DFT results

Q: What does MACE-MPA-0 (machine-learned potential) give for KAlHf2O6 in P4/mmm?
A: The volume per atom is 13.8 Å³ per atom.

Task: estimate the rev-vdW-DF2 result for WSnS2Se2 in P3m1.
Answer: volume per atom 22.0 Å³ per atom